Cd2InBiO6 (R3) was studied in HSE06, where its lowest optical phonon frequency at Γ (imaginary shown as negative) equals 94.67 cm^-1. LaCuGa (Imm2) was studied in r²SCAN, where its electron-phonon resistivity at 300 K equals 65.4 μΩ cm.